When the reaction [C4H11O3Si]* + Ru(tmm)(CO)3 → [C4H11O3Si]Ru(tmm)(CO)2* + CO (Ru(tmm)(CO)3 = tricarbonyl(trimethylenemethane)ruthenium) at a full inhibitor layer of butyltrihydroxysilane (bound by Si(nBu)(OH)3 → SiC4H11O3* + ½ H2; 5.6 per nm²) on clean TiN(100) (A = 1.78 nm², P = 10 Pa) is calculated with transition-state theory on rev-vdW-DF2//r2SCAN+rVV10 (remark: not checked against measurements; from a constrained structure, not a true saddle; with estimated vibrations), the base-10 logarithm of the reactive sticking coefficient, 250 °C is -84.6.